a-InGaZnO (In:Ga:Zn = 2:1:1), Ga atom (with a share of the trapped electrons; neighbours O at 1.85, 1.85 and 1.97 Å; nearest metal In at 2.77 Å; 5.24 Å from the defect) at interstitial H (charge -1; as a hydroxyl; nearest metals Ga at 2.4 Å, Zn at 2.6 Å, Ga at 2.6 Å, Ga at 2.6 Å and In at 2.9 Å)
functional: r²SCAN
remark: a learned potential made the glass; the structure isn't a minimum in HSE06; metals trap two of the electrons, and in HSE06 such forms are almost never as stable as charge +1; includes a lasting rearrangement of the glass
gain of s electrons in the atom's sphere (relative to the same atom without the defect): 0.05

a-InGaZnO4 model prepared by cooling at 270 K/ps, Ga atom (with a share of the trapped electrons; neighbours O at 1.89, 1.92, 2.09 and 2.28 Å; nearest metal In at 3.01 Å; 1.72 Å from the defect) at an O vacancy (charge 0; the missing O was bonded to 2 In and 1 Ga; nearest metals Ga at 1.7 Å, In at 2.0 Å, In at 2.5 Å, Zn at 2.9 Å and In at 3.0 Å)
functional: r²SCAN
remark: a learned potential made the glass
gain of s electrons in the atom's sphere (relative to the same atom without the defect): 0.09